Calculated properties

Q: What does r2SCAN meta-GGA give for CuSrS2 (space group P4/nmm, tetragonal)?
A: The interband ε2 at 3 eV is 0.96 and the interband ε2 at 5 eV is 7.6.

Q: What does r2SCAN+rVV10 give for USc2Na2Se6 (space group C2/m, monoclinic)?
A: The DOS effective mass md* of the conduction band is 9.7 m_0, the conduction-band effective DOS at 300 K is 7.6e+20 per cm³, the energy of the next same-spin conduction band above the lowest conduction band is 0.13 eV, the hole effective mass is 5.1 m_0, the hole DOS mass mdh is 4.3 m_0 and the Nv at 300 K is 2.2e+20 per cm³.

Q: What does r2SCAN shifted to the HSE06 gap give for KCa2(HPO4)(H2PO4)3·2H2O (space group P1, triclinic)?
A: The static refractive index n(0) is 1.54, the optical permittivity ε_opt is 2.37, the refractive index at 589 nm is 1.55, the long-wavelength birefringence is 0.027, the birefringence at 589 nm is 0.028 and the νd is 84.
Measurements on H7KCa2(PO4)4(H2O)2 (phase not stated) find a refractive index of 1.519 (at 589 nm, least principal value).

Q: What does r2SCAN meta-GGA give for Na3PaS4 (space group P2/c)?
A: The theoretical lowest direct bandgap is 2.20 eV and the theoretical fundamental gap including spin–orbit effects is 1.96 eV.

Task: estimate the r2SCAN+U result for Ca4Mn3O10 (space group Pbca).
Answer: hole effective mass along [100] 4.6 m_0 and hole mass along the b-axis 6.6 m_0

Task: estimate the r2SCAN meta-GGA result for ScTiCu4GaAl (space group P4/mmm).
Answer: real permittivity ε′ at 633 nm 0.87 and dielectric loss factor ε″ at 633 nm wavelength 13

Task: estimate the r2SCAN meta-GGA result for LaY7Sc2 (space group Immm).
Answer: enthalpy of formation 0.07 eV per atom

Q: What does r2SCAN meta-GGA give for Pt2CuSn (space group Pmmn)?
A: The theoretical bandgap energy is 0.00 eV.

Q: What does HSE06 hybrid DFT give for C18H10BrFNNiS10 (space group P1, triclinic)?
A: The max abs(m) in Ni atomic spheres is 0.20 μ_B.

Task: estimate the r2SCAN meta-GGA result for CuPdSrSi2 (space group I-4m2, tetragonal).
Answer: real permittivity ε′ at 633 nm -6.1 and dielectric loss factor ε″ at 633 nm wavelength 9.0

Q: What does r2SCAN meta-GGA give for Ru2WTa3 (space group P4/mmm, tetragonal)?
A: The plasma energy ħω_p is 4.02 eV, the Fermi-surface rms average of vF is 4.32 ×10⁵ m/s, the ρλ is 14.5 ×10⁻¹⁶ Ω m², the minimum unscreened plasma frequency is 3.07 eV, the plasma frequency along the direction where it is highest is 4.43 eV and the ρ × λ (best axis) is 11.9 ×10⁻¹⁶ Ω m².

Q: What does r2SCAN+rVV10 give for Ti3Ba2S8 (space group C2/m, monoclinic)?
A: The nearest-neighbour bond length d(Ti–S) is 2.37 Å and the nearest-neighbour bond length d(Ba–S) is 3.05 Å.